Calculated properties

Calculations on Si2H6* dissociation to SiH3SiH2* and H* on the Co/Si-terminated CoSi(100) surface with 13.7 preadsorbed Si atoms per nm² (1.17 nm² surface supercell) with RPBE//rev-vdW-DF2 (remark: the reactant is unbound in this method, so this means little) yield an activation barrier relative to the adsorbed reactant of 0.56 eV.
Calculations on substitutional nickel on the zinc site (Ni_Zn) in zinc blende ZnTe (spin magnetic moments of 2 and 1 μB in charge states 0 and -1, respectively) with HISS (remark: such values missed their lab check) yield a vertical PL energy, conduction band electron captured by the defect at q = 0 of 1.41 eV, a vertical photoionization energy for electron emission from charge state -1 of 1.74 eV, a vertical emission energy for radiative hole capture at charge state -1 of 0.89 eV and an optical ionization energy (vertical) for hole detrapping from charge 0 of 1.22 eV.
With TASK, we obtain for a Ge vacancy near the interface of pseudomorphic Si on Si0.75Ge0.25(001) (2.1 Å inside the Si0.75Ge0.25 layer from interface no. 1, 4-fold Si coordination) (remark: one site in one model; one charge is only metastable; a nearby site is lower; a lower state of another sort isn't counted; the same calculation in HSE06 missed its lab check) a Fermi level position above the Si0.75Ge0.25 VBM where the stable charge state changes between +1 and 0 of -0.18 eV.
With r2SCAN on r2SCAN+rVV10 geometries, we obtain for one He atom in La2Si2O7 (amorphous) (most favorable site in one cell, center to nearest glass atom 2.43 Å before insertion, shortest contact after insertion 2.54 Å for He–O) (remark: not checked against measurements; a learned potential made the glass) a solution energy E_sol (gas-phase reference, negative = bound) of 0.17 eV.
Calculations on wurtzite GaN with Be on 12.5% of the cation sites and Ti on 12.5% of the cation sites (stress-free, one quasi-random Ga36Be6Ti6N48 cell, uniform polarization reversal through the layered hexagonal structure) with HSE06 on r2SCAN+rVV10 geometries (remark: not checked against measurements) yield a ferroelectric switching barrier of 339.3 meV per formula unit.
Calculations on polar orthorhombic (Pca21) Hf0.5Zr0.5O2 with Sc on 12.5% of the cation sites and W on 6.25% of the cation sites (stress-free, one quasi-random Hf13Zr13Sc4W2O64 cell, uniform polarization reversal through the tetragonal structure) with r²SCAN (remark: not checked against measurements; the tetragonal structure is distorted) yield a ferroelectric switching barrier of 36.9 meV per formula unit, an end-point energy difference of the switching path (final minus initial) at fixed dopant arrangement of 2.8 meV per formula unit and a Ps along c (ΔP/2) of 48.1 μC/cm2.
With HSE06 (relaxed in HSE06), we obtain for low-density amorphous InGaZnO4 (mass density 5.53 g/cm³) containing an O_i defect (at a site where it rests at charge 0 as a peroxide ion, with O bonded to Zn at 2.00 Å, In at 2.16 Å, and O bonded to Zn at 2.06 Å, Zn at 2.11 Å, In at 2.28 Å) (remark: a learned potential made the glass; not checked against measurements, and a related check on crystals missed; one site in one model; includes a lasting rearrangement of the glass) a (−1/−2) defect level below the bottom of the conduction band of 1.36 eV, a (0/−2) defect level above the top of the valence band of 1.71 eV and a (−1/−2) defect level above the top of the valence band of 1.28 eV.
With r2SCAN+rVV10, we obtain for the band of the antisymmetric Mo-F stretch of F bonded to Mo and W (mixed with the W-F stretch of F bonded to Mo and W; 2 modes per cell) at the reacting site after the step MoF6 → MoF5* + F* on bare (110)-oriented W (1.1 nm² supercell) (remark: the product may have lower forms) a ⟨d⟩ of the stretching bonds of 2.051 Å, a Cartesian interatomic force constant along the bond of 9.2 eV/Å² and an assigned motion's contribution to the vibrational band of 57 %.
With HSE06 on r2SCAN geometries, we obtain for an O atom (bonded to 2 In and 1 Ga; 1.84 Å from the defect) at interstitial H (charge +1; as a hydroxyl; nearest metals Ga at 2.4 Å, In at 2.6 Å, Ga at 2.7 Å, In at 2.7 Å and Ga at 2.8 Å) in amorphous In-Ga oxide (In:Ga = 2:1) (remark: such values missed their lab check; a learned potential made the glass) a NQCC C_Q for ¹⁷O of 4.55 MHz.
With r2SCAN+rVV10, we obtain for the band of the C-H stretch of CH3 bonded to Mo and Si (the highest in wavenumber of 3 such; 2 modes per cell) at the reacting site before the step F* + SiMe3* → SiMe3F (earlier: SiMe3F dissociates at its bond to F) on bare (110)-oriented Mo (1.1 nm² supercell) (remark: not checked against measurements) an absolute IR intensity A per cell (E-field perpendicular to the surface) of 6.2 km/mol.
With r2SCAN+rVV10, we obtain for a surface Ir atom (bonded to 9 Ir, and to C of the adsorbate; 0.2 Å above the adsorbate-free surface's top heavy atom) beside the adsorbed product of the step W(CO)6 → W(CO)5* + CO* on adsorbate-free Ir (111) facet (adsorption density 0.98 nm⁻²) (remark: the product may have lower forms) a shortest Ir–Ir bond of 2.70 Å, a longest Ir–Ir bond of 2.84 Å and an iridium–carbon bond distance to the adsorbate of 1.84 Å.
Calculations on a SrRuO3/t-PbTiO3 (P4mm)/SrRuO3 (001) junction with RuO2-terminated electrodes at zero bias (short circuit) (17 cation planes thick, PbO-terminated, cubic perovskite SrRuO3 electrodes strained to the film, abrupt single-domain model, with Ca replacing all outermost cations at the top interface) with PBEsol on r2SCAN+rVV10 geometries (remark: not checked against measurements; sensitive to spin; a band edge is near the Fermi level in r2SCAN+rVV10, so carriers may spill into the film; such voltages were far off in lab checks, mostly with the wrong sign) yield a Vbi at D = 0 (top electron barrier minus bottom) of 0.07 V.